Crystal  Space group  Case  Functional  Remark  Result  experiment
otherwise H-covered 4H-SiC(0001) with bilayer steps  -  reaction AlCl3(g) → AlCl2* + Cl* (dissociative adsorption) at two neighbouring atoms of a step's edge (bare C and bare C), 2.62 nm² cell  ωB97M-V//r²SCAN+rVV10  r2SCAN+rVV10 missed its lab check on barriers; a higher saddle may lie on the way; a spin crossing wasn't calculated; the saddle covers only a later part of the step; the saddle covers only part of the step  backward reaction barrier 0.07 eV  -
hydroxylated wurtzite ZnO(0001), with 5.6 bridging OH per nm²  -  C atom (in C2H6Al; bonded to 3 H and Al; C-Al 1.96 Å) of reacted AlMe3 (split into C2H6Al (on O) and CH3 (on Zn)), coverage 0.92 per nm²  HSE06 ΔSCF on r²SCAN+rVV10 geometries  its lab check passed, but had no case like this; the slab has an unscreened polarization field; the slab's own field lowers the top's lines by roughly 0.2 eV against the substrate's; other products may be lower  C 1s core ionization energy (relative to the vacuum level of the surface with no adsorbate, calibrated using one experimental peak) 286.42 eV  -
bare Ir(111) surface  -  surface Ir atom (bonded to 9 Ir, and to N of the adsorbate; 0.1 Å above the adsorbate-free surface's top heavy atom) beside intact adsorbed MeNH2, coverage 0.98 per nm²  PBEsol ΔSCF on r²SCAN+rVV10 geometries  its lab check passed, but had no case like this  Ir 4f7/2 BE (vs. EF, one-point calibration to experiment) 60.73 eV; XPS chemical shift of Ir 4f7/2 from the substrate component -0.08 eV  -
α-cristobalite SiO2(101) with 4.9 single silanols per nm²  -  band of the symmetric C-H stretch of CH3 bonded to N (4 modes per cell) at the reacting site after the step Hf-O-H* + SiH(NMe2)3 → Hf-O-SiH(NMe2)2* + HNMe2 (earlier: HfCl4 binds at O-H and loses Cl as HCl, then H2O replaces the grafted group's Cl with OH, releasing HCl (three times)), 1.6 nm² cell  DFT-PBEsol  not checked against measurements; the product may have lower forms  infrared band strength per cell for out-of-plane polarisation 97 km/mol  -
clean (1̄11) surface of monoclinic HfO₂  -  one impact of a neutral 25 eV Xe atom, incident along the normal, aimed at a point 0.1 Å from the highest Hf atom, on a line that passes 1.69 Å from O at the top and 0.10 Å from Hf 0.9 Å below the top, slab at 0 K, depths below the host's highest atom, negative above it  r²SCAN molecular dynamics  one trajectory, not a mean  depth of the projectile at t = 1.3 fs -3.87 angstrom; depth of the projectile at t = 11.6 fs -3.25 angstrom; depth of the projectile at t = 22.3 fs -2.60 angstrom; depth of the projectile at t = 33 fs -1.95 angstrom; depth of the projectile at t = 43.8 fs -1.33 angstrom; depth of the projectile at t = 55.7 fs -0.85 angstrom  -
amorphous oxide with a metal composition of In:Ga:Zn = 3:1:2  -  Ga atom (neighbours O at 1.82, 1.89, 2.00 and 2.20 Å; H at 1.64 Å; nearest metal In at 3.00 Å; 1.64 Å from the defect) at an O vacancy with one H 2.0 Å away (charge -1; as H on metal; the missing O was bonded to 3 In; the metals nearest to the vacant site are In at 1.7 Å, In at 1.7 Å, In at 2.2 Å, Ga at 3.6 Å and Ga at 3.6 Å)  HSE06 ΔSCF on r²SCAN geometries  not checked against measurements; a learned potential made the glass; metals trap two of the electrons, and in HSE06 such forms are almost never as stable as charge +1; without the cell's charged background, about 0.2 eV higher per unit of positive charge  Ga 2p BE shift vs. mean Ga BE of the defect-free film -0.33 eV  -
Ge at the [11̄00](112̄3) STGB in hcp Ru (tilt axis [11̄00], boundary plane (112̄3))  -  one solute atom per 0.83 nm²  DFT-PBEsol  only its sign in r2SCAN was checked against measurements  solute-induced change in the work of separation per solute atom in the Rice-Wang model, lowest-energy site on either fracture surface (negative = embrittling) -1.43 eV  -
aqueous cleavage of the Ge-Ge bond of GeH-Ge at a corner of a ten-atom cage cut from germanium and capped with H, as on a (111) face (a cluster model of germanium) by F⁻  -  3 further explicit waters, etchant at 1 mol/L, direct path with no adduct  ωB97M-V/SMD//B3LYP-D4  this method missed its lab check; ωB97M-V's barriers for Ge and SiGe are far above those from measured etch rates  ΔE‡_elec(gas) contribution to ΔG‡ (25 °C) 8.4 kJ/mol; solvation part of ΔG_act (continuum model, T = 25 °C) 103.5 kJ/mol; ZPE correction to the activation free energy at 25 °C -9.3 kJ/mol; finite-temperature enthalpy correction to the Gibbs free energy barrier (without ZPVE) at 25 °C 0.4 kJ/mol; contribution of the entropy of activation to ΔG‡ at 25 °C (−TΔS‡) 57.2 kJ/mol  -
amorphous oxide with a metal composition of In:Ga:Zn = 2:1:1  -  In atom (bonded to 5 O; to 6 O without the defect; 3.65 Å from the defect) at an O vacancy (charge +2; the missing O was bonded to 1 In and 2 Ga; nearest metals Ga at 1.7 Å, Ga at 2.2 Å, In at 2.3 Å, Zn at 3.1 Å and In at 3.3 Å)  DFT-r2SCAN  not checked against measurements; a learned potential made the glass; includes a lasting rearrangement of the glass; without the cell's charged background, about 0.2 eV higher per unit of positive charge; with the core hole its sign may differ  initial-state ΔBE(In 1s) vs. the In mean in the defect-free film 0.72 eV; In 1s BE shift (initial state only, same atom, defective minus pristine) 0.23 eV  -
amorphous oxide with a metal composition of In:Ga:Zn = 2:3:1  -  O atom (neighbours Ga at 1.83 Å (which has 4 O), Zn at 1.92 Å (4 O), In at 2.09 Å (6 O)), defect-free, quenched sample 7, 1 eV broadening, energy scale calibrated to ZnO's measured peak  r²SCAN with half a core hole  such values missed their lab check; a learned potential made the glass  O K-edge absorption onset at a cross section of 0.25 Mb 532.12 eV; centre of gravity of the oxygen K-edge X-ray absorption spectrum over 528–548 eV 538.88 eV; energy of the sole O K-edge XANES peak 537.1 eV  -
bare monoclinic ZrO₂(001) substrate  -  ordered monolayer of the alcohol C4H10O (R-OH → RO* + H*, R = butyl, H* on a surface anion), 3.73 molecules per nm², 1 per cell  rev-vdW-DF2  this kind of calculation missed its lab check; such changes were mostly too negative; the surface may rebuild to a lower form  Φ_coated − Φ_uncoated (step in E_vac at zero band bending) -1.30 eV  -
wet-chemical Ge-Si bond oxidation in SiGe (Ge(OH)₃-SiH₃ cluster) by aqueous H₂O₂ containing HF  -  3 further explicit waters, etchant at 1 mol/L, its parts already together, an alternative to the lowest path found, multistep oxidation  ωB97M-V/SMD//B3LYP-D4  this method missed its lab check; rough, as a constrained structure stands in for a saddle; ωB97M-V's barriers for Ge and SiGe are far above those from measured etch rates  Gibbs free energy barrier at 25 °C (largest rise from the reactants or any preceding minimum) 89.1 kJ/mol  -
scission by aqueous HF₂⁻ of the Zr–N bond in a ZrF₃-NH₂ cluster modeling the oxidized surface of zirconium nitride  -  3 further explicit waters, etchant at 1 mol/L, a path on which the metal first binds the new group  LC-ωPBE-D3(BJ)/SMD//B3LYP-D4  this method missed its lab check; the metal has fewer neighbors than in many solids, so may react far more easily than its film; the metal may hold too few waters; ωB97M-V's barriers on metals are below measured ones  Gibbs free energy barrier at 25 °C (largest rise from the reactants or any preceding minimum) 47.2 kJ/mol; lg(k/s⁻¹) per bond from Eyring theory at 25 °C and c(etchant) = 1 mol/L 4.5  -
Ge_2O≡Ge dangling bond near the Ge(001)/GeO₂ interface  -  0.9 Å into the Ge from interface 1, total charge 0, reaction: Ge• + NH3 → Ge-NH2 + H  r²SCAN+rVV10  one path at one site in one model; the bonds that change differ from those named; the released atom ends up bonded, not free; not checked against measurements  IS energy referenced to the separated reactants, neutral dangling bond and gas-phase NH₃ -1.07 eV; ETS − E(DB⁰) − E(NH₃, gas) 0.52 eV; EFS − E(DB⁰) − E(NH₃, gas) 0.35 eV  -
TaF4 adsorbed on Al-terminated Al3Ta(110) precovered with 2.9 I per nm²  -  1.4 nm² cell  RPBE//rev-vdW-DF2  the same calculation in rev-vdW-DF2 missed its lab check on clean surfaces  adsorption energy ΔE_ads (exothermic negative) -1.89 eV; ΔE_ads relative to the clean surface (positive = weaker adsorption) 0.03 eV  -
hexagonal MoP  P6̄m2, hexagonal  Ag diffusion via vacancies, on Mo's site, paired with a vacancy of Mo  DFT-r2SCAN  a structure wasn't relaxed in its final electronic state  silver Bader net charge in the minimum-energy state 0.25 e; Ag magnetic moment in the lowest-energy configuration 0 μ_B; ΔV_rel (ground state) 3.9 Å3; d_min(Ag-P) in the lowest-energy configuration 2.53 angstrom; d_min(Ag-Mo) in the lowest-energy configuration 3.17 angstrom  -
non-crystalline SrTiO₃  -  reaction Ti-O + H2 → Ti-H + H-O of one molecule with one Ti-O bond, at one 1.79 Å bond picked for a low transition state, with the attacked Ti bonded to 5 O, and the leaving O to 1 Ti and 3 Sr at angles of 108°, 119° and 131° to the bond  r²SCAN on r²SCAN+rVV10 geometries  barely checked against measurements; a learned potential made the glass; other bonds change too; probably about 0.2 eV too low, to judge by coupled cluster on molecules; the search is unsure in glasses with a metal; reducing the cations instead may be far more favourable; includes the molecule's move from another atom, where it may react more easily; the attacked bond doesn't fully break  reaction barrier measured from the molecule's most stable state beside the bond 0.42 eV  -
bare Pd(111) surface  -  surface Pd atom (bonded to 9 Pd, and to Mg of the adsorbate; level with the adsorbate-free surface's top heavy atom; one of 3 alike) beside reacted MgCp2 (split into C5H5Mg (on Pd) and C5H5 (on Pd)), coverage 0.95 per nm²  r²SCAN on r²SCAN+rVV10 geometries  other products may be lower  Q_Bader of Pd (ground state) -0.29 e; atoms-in-molecules (AIM) charge on Pd with the core vacancy present and its charge counted -0.06 e; spread of the Pd 3d5/2 initial-state shifts across like atoms (highest minus lowest) 0.09 eV  -
interstitial O near the interface of amorphous SiO2 on amorphous InGaZnO4 (model 2)  -  1.1 Å into the amorphous SiO2 from interface 2, bonded to 1 In + 1 O at charge +1, bonded to 3 In at charge -2  DFT-r2SCAN  one site in one model; the glass itself may hold the carrier; the defect moves or rebonds away from this site; its depth differs with its charge; the same calculation in HSE06 missed its lab check  thermodynamic transition level ε(+1/0) relative to the valence band maximum of amorphous InGaZnO₄ 0.37 eV  -
N replacing one Si atom near the interface of the Si₃N₄/Si(001) stack after H addition  -  4.3 Å into the Si from interface 1  DFT-HSE06  one site in one model; not checked against measurements  energy released on trapping interstitial hydrogen from 8.5 Å inside the silicon (positive if bound, Fermi energy at the silicon valence band top) 0.87 eV  -
amorphous indium-gallium oxide (1:2 In:Ga)  -  O atom (neighbours Ga at 1.85 Å (which has 4 O), Ga at 1.89 Å (4 O), Ga at 2.05 Å (5 O); 2.8 Å from the defect) at an O vacancy (charge +2; the missing O was bonded to 1 In and 2 Ga; nearest metals In at 2.1 Å, Ga at 2.2 Å, Ga at 2.4 Å, Ga at 3.0 Å and Ga at 3.7 Å)  DFT-r2SCAN  not checked against measurements; a learned potential made the glass; includes a lasting rearrangement of the glass; without the cell's charged background, about 0.2 eV higher per unit of positive charge; with the core hole its sign may differ  initial-state ΔBE(O 1s) vs. the O mean in the defect-free film 0.40 eV; O 1s BE shift (initial state only, same atom, defective minus pristine) 1.23 eV  -
amorphous indium-gallium oxide (1:1 In:Ga)  -  Ga atom (bonded to 4 O; 2.84 Å from the defect) at an O vacancy (charge +2; the missing O was bonded to 1 In and 2 Ga; nearest metals Ga at 2.2 Å, Ga at 2.3 Å, In at 2.5 Å, Ga at 2.8 Å and Ga at 3.6 Å)  DFT-r2SCAN  such values missed their lab check; a learned potential made the glass  ⁷¹Ga quadrupole coupling constant (C_Q) 8.0 MHz; asymmetry ηQ of the quadrupole coupling tensor 0.74  -
monoclinic (P21/c) ZrO2 with Sn on 6.25% of the cation sites  -  clamped to the polar phase's (111) plane at 0% biaxial strain, in its own lowest orientation, one quasi-random Zr30Sn2O64 cell  DFT-PBEsol  not checked against measurements; the monoclinic phase is strongly distorted  shortest axis of the pseudocubic unit cell 5.080 angstrom; pseudocubic lattice parameter bpc, with apc ≤ bpc ≤ cpc 5.185 angstrom; longest pseudocubic lattice constant 5.404 angstrom  -
MgZnSe2  P-4m2  interstitial P, an ordered alloy  DFT-HSE06  a lower state may be missing; this method missed its lab check  lowest stable charge state q -1 e  -
CoSn  P6/mmm  CoSn-type structure  DFT-r2SCAN  -  length of lattice vector a 5.246 angstrom; c-axis length 4.181 angstrom  a = 5.279, c = 4.258 Å (CoSn type (B35))
reaction AlH(N(CH3)2)* → Al(N(CH3)2)* + H* on Al/Cu-terminated θ-CuAl2(101)  -  -  harmonic transition-state theory on r²SCAN+rVV10//rev-vdW-DF2  the same calculation in rev-vdW-DF2 missed its lab check on barriers  log10 k_fwd (s⁻¹) at 200 °C 7.1; log10 k_fwd (s⁻¹) at 300 °C 8.2; log10 k_fwd (s⁻¹) at 400 °C 8.9; log₁₀(k_−1/s⁻¹), reverse step, per site with θ = 1 for each reacting adsorbate, T = 300 °C 6.2  -
H interstitial in amorphous In-Hf-Zn-O (In:Hf:Zn = 3:1:2)  -  145-atom sample no. 1  HSE06 (relaxed in HSE06) + transition-state theory with r²SCAN prefactors  a learned potential made the glass; the activation energy is too high, to judge by measurements on In-Ga-Zn oxides  log10(D [cm²/s]) (q = +1, T = 100 °C) -17.2; log10(D [cm²/s]) (q = +1, T = 200 °C) -14.0; log10(D [cm²/s]) (q = +1, T = 300 °C) -11.9; log10(D [cm²/s]) (q = +1, T = 400 °C) -10.4  -
initially clean (11̄02) facet of α-phase Al₂O₃ with HF adsorbed to a surface density of 8.2 × 10¹⁴ molecules/cm²  -  1.22 nm² cell  HSE06//r²SCAN+rVV10  -  valence-band maximum (VBM) of the upper half-slab on the absolute vacuum scale -10.72 eV  -
B₂H₆ adsorbate on a clean GaN(101̄0) substrate  -  coverage 1.01 per nm², intact  RPBE-D3//r²SCAN+rVV10  not checked against measurements; at best metastable, as a reacted form is lower in r2SCAN+rVV10  adsorbate binding energy Eb (more negative = stronger binding) -0.55 eV  -
layered hexagonal (held flat) ZnO with Mn on 4.17% of the cation sites  -  stress-free, one quasi-random Zn46Mn2O48 cell  HSE06 on r²SCAN+rVV10 geometries  not checked against measurements; a structure has almost no gap, so the k-mesh may be too coarse  energy above the wurtzite phase 126.8 meV per formula unit  -
tetragonal HfSiO₄  I4₁/amd, tetragonal  B-Ti pair (B_Si–Ti_Hf), charge 0, spin 1/2, about Cs symmetry, nucleus: O with 1 Ti at 2.03 Å, 1 B at 2.27 Å and 1 Hf at 2.31 Å, with the most spin  r²SCAN on HSE06 geometries  a lower, rearranged state exists; in a test radical the isotropic part was over 25% off the all-electron value  isotropic part of the ¹⁷O hyperfine tensor -96.5 MHz; ¹⁷O dipolar hyperfine coupling T (A∥ = a_iso + 2T) -129 MHz  -
amorphous oxide with a metal composition of In:Ga:Zn = 4:1:1  -  O atom (neighbours In at 2.09 Å (which has 5 O), In at 2.10 Å (5 O), In at 2.13 Å (5 O), In at 2.26 Å (5 O); 2.72 Å from the defect) at an O vacancy (charge 0; the missing O was bonded to 3 In and 2 Zn; nearest metals In at 1.5 Å, In at 2.3 Å, In at 2.4 Å, Zn at 2.4 Å and Zn at 2.5 Å)  DFT-r2SCAN  such values missed their lab check; a learned potential made the glass  ¹⁷O NMR quadrupolar coupling parameter C_Q 2.84 MHz; asymmetry ηQ of the quadrupole coupling tensor 0.20  -